Simulation summary

1. clean Ir(111), band of the in-plane vibration of H bonded to three Ir (the higher in wavenumber of 2 such; one mode per cell) at the reacting site before the step OMe* + H* → MeOH (earlier: MeOH dissociates at a bond to H), lateral cell size 1.0 nm²: r²SCAN+rVV10 (remark: not checked against measurements) IR intensity per cell with the field normal to the surface 0.0 km/mol
2. α-cristobalite SiO<sub>2</sub>(101) with a single-silanol density of 4.9 nm⁻², band of the bend of CH bonded to two C and Hf (mixed with the C-C stretch of CH bonded to two C and Hf; skeletal bend at Hf bonded to six C and two O; the 4th highest in wavenumber of 7 such; one mode per cell) at the reacting site after the step O-H* + Hf(MeCp)2Me(OMe) → O-Hf(MeCp)Me(OMe)* + MeCpH, lateral cell size 1.6 nm²: DFT (PBEsol) (remark: not checked against measurements; the product may have lower forms) IR intensity per cell with the field normal to the surface 1.3 km/mol
3. hydroxylated monoclinic HfO2(-111), with 2.3 terminal OH and 2.3 bridging OH per nm², band of the bend of OH bonded to two Hf (the 3rd highest in wavenumber of 5 such; 2 modes per cell) at the reacting site before the step O-H* + RuCp2 → O-Ru(C5H5)* + CpH, 1.3 nm² cell: r²SCAN+rVV10 (remark: not checked against measurements) IR intensity per cell with the field normal to the surface 7.5 km/mol
4. NH<sub>2</sub>/H-terminated Si(100)-(2×1) (one of each per dimer, all NH<sub>2</sub> on the same side of the dimer row), band of the C-H stretch of CH2 bonded to C and N (the lower in wavenumber of 2 such; 3 modes per cell) at the reacting site after the step N-H* + Hf(NEtMe)4 → N-Hf(NEtMe)3* + HNEtMe, lateral cell size 1.2 nm²: r²SCAN+rVV10 (remark: not checked against measurements; the product may have lower forms) IR intensity per cell with the field normal to the surface 49 km/mol